Simulation summary

[SevenNet-0 (machine-learned potential)] rhombohedral LiSbF4 (R-3m, #166): elastic constant C44 = 27.74 GPa, Poisson's ratio (Hill average) = 0.326, longitudinal speed of sound in a polycrystal = 3.869 km/s, transverse speed of sound in a polycrystal = 1.964 km/s, elastic Debye temperature = 277.1 K
[PET-OMAD-S (machine-learned potential)] wurtzite GaBi (P63mc): elastic constant C44 = 14.47 GPa, Poisson's ratio (Hill average) = 0.307, longitudinal speed of sound in a polycrystal = 2.899 km/s, transverse speed of sound in a polycrystal = 1.531 km/s, elastic Debye temperature = 161.1 K
[PET-OMat-S (machine-learned potential)] B2NP (P3m1): elastic constant C44 = 163.5 GPa
[PBEsol] B1 InSb: elastic constant C44 = 6.04 GPa
[PET-MAD-S 1.6 (machine-learned potential)] Ga4PAsSb2 (P3m1), on the lattice of In4PAsSb2: elastic constant C44 = 24.70 GPa, Poisson's ratio (Hill average) = 0.084, longitudinal speed of sound in a polycrystal = 3.719 km/s, transverse speed of sound in a polycrystal = 2.507 km/s, elastic Debye temperature = 259.8 K
[PET-OMat-S (machine-learned potential)] tetragonal Pt2FeMn (I-4m2, #119) (remark: not the ground state): elastic constant C44 = 150.8 GPa, Poisson's ratio (Hill average) = 0.342, longitudinal speed of sound in a polycrystal = 5.251 km/s, transverse speed of sound in a polycrystal = 2.575 km/s, elastic Debye temperature = 365.5 K
[PET-OMAD-S (machine-learned potential)] rhombohedral AlInN2 (R-3m, #166): elastic constant C44 = 116.7 GPa, Poisson's ratio (Hill average) = 0.229, longitudinal speed of sound in a polycrystal = 7.434 km/s, transverse speed of sound in a polycrystal = 4.406 km/s, elastic Debye temperature = 666.1 K
[MACE-MPA-0 (machine-learned potential)] Mg2PbP2 (P-4m2): elastic constant C44 = 5.12 GPa, Poisson's ratio (Hill average) = 0.400
[PET-OMat-S (machine-learned potential)] trigonal ZrHf5N6 (P-3m1, #164): elastic constant C44 = 166.6 GPa, Poisson's ratio (Hill average) = 0.271, longitudinal speed of sound in a polycrystal = 5.841 km/s, transverse speed of sound in a polycrystal = 3.272 km/s, elastic Debye temperature = 477.2 K
[MACE-MPA-0 (machine-learned potential)] tetragonal Al2PSb (P-4m2, #115): elastic constant C44 = 44.76 GPa
[rVV10] SnSbBr (P3m1) (remark: doubtful: it relaxed to a cell whose proportions differ from the given one's by over 8%): elastic constant C44 = -14.47 GPa
[PET-OMat-S (machine-learned potential)] Lu3AsSe3 (R3m): elastic constant C44 = 27.25 GPa, Poisson's ratio (Hill average) = 0.275, longitudinal speed of sound in a polycrystal = 3.226 km/s, transverse speed of sound in a polycrystal = 1.798 km/s, elastic Debye temperature = 206.4 K